| formula | case | theory | remark | Si 2p binding energy shift with respect to the average in the interior of defect-free silicon [eV] |
|---|---|---|---|---|
| SiO2 on Si(110) | Si atom (bonded to 1 H at 1.60 Å, 1 O at 1.61 Å and 2 Si at 2.34 to 2.38 Å; bonded to the added H; 1.0 Å into the Si from the interface) at interstitial H (charge +1; 1.3 Å into the Si from the interface) in a stack | HSE06 ΔSCF | atoms' shifts narrowly missed their lab check; one small model of the interface; the frozen core made Si's shifts 12% too large in test molecules | 2.21 |